## uncovered (111) face of iridium, surface Ir atom (bonded to 9 Ir, and to Cl of the adsorbate; level with the adsorbate-free surface's top heavy atom; one of 6 alike) beside the adsorbed product of the step TiCl3* → TiCl2* + Cl* (earlier: TiCl4 dissociates at its bond to Cl), at a coverage of 0.98/nm²
r²SCAN on r²SCAN+rVV10 geometries results
remark: the product may have lower forms
Bader charge on Ir in the ground state: 0.06 e
final-state Bader charge of Ir, including the core-hole charge: -0.10 e
spread of the Ir 4f7/2 initial-state shifts across like atoms (highest minus lowest): 0.12 eV